Calculated properties

WNb [P2₁/m, monoclinic], (001)-oriented surface, thickness t = 21.2 Å
functional: LDA
remark: doubtful: it includes the strain energy of another functional's geometry
surface energy: 3.3 J/m2

periclase (MgO), (001)-oriented surface, thickness t = 12.6 Å
functional: GGA-PBEsol
surface energy: 1.0 J/m2
observed: surface energy = 1.2 J/m² ((001) face, extrapolated to 0 K)

HfTiO4 [P21212], (010) surface, 5.1 Å film
functional: MACE-MPA-0+D3(BJ) (machine-learned potential)
surface energy: 1.3 J/m2

TaSi₃C₄ [P3m1, trigonal], (112̄0)-oriented surface, thickness t = 7.9 Å
functional: SevenNet-0 (machine-learned potential)
surface energy: 2.3 J/m2

AgAu [P6̄m2, hexagonal], (112̄0)-oriented surface, thickness t = 8.7 Å
functional: EAM (force field)
surface energy: 1.1 J/m2

ZrTi₂CN₂ [I4mm, tetragonal], (110)-oriented surface, thickness t = 4.4 Å
functional: r²SCAN
surface energy: 1.6 J/m2

rock-salt CdS, (001)-oriented surface, thickness t = 13.6 Å
functional: LAK
remark: doubtful: it includes the strain energy of another functional's geometry
surface energy: 0.3 J/m2

TaBiBa₂O₆ [C2/m, monoclinic], (010)-oriented surface, thickness t = 12.2 Å
functional: GGA-PBE
surface energy: 0.6 J/m2

TaSiC2 [P63mc], (10-10) surface, 8.3 Å film
functional: GGA-PBEsol
remark: doubtful: it includes the strain energy of another functional's geometry
surface energy: 1.9 J/m2

Ni₂Fe₃ [R3̄m, rhombohedral], (0001)-oriented surface, thickness t = 8.2 Å
functional: LDA
remark: doubtful: it includes the strain energy of another functional's geometry
surface energy: 3.1 J/m2

ordered In₀.₅Ga₀.₅Sb [Cm, monoclinic], (010)-oriented surface, thickness t = 5.7 Å
functional: PET-OMat-S (machine-learned potential)
surface energy: 0.2 J/m2

CsCl-type LiAg [Pm-3m], (110) surface, 11.1 Å film
functional: r²SCAN
surface energy: 0.7 J/m2